Cs1 Li1 Te2 Zn1 (#119) by DFT (PBEsol) → volume 30.1 Å³/atom
Hf1 S2 Se2 Zr1 (#8), +1% uniaxial strain along [010] by HSE06+D3 → volume 24.5 Å³/atom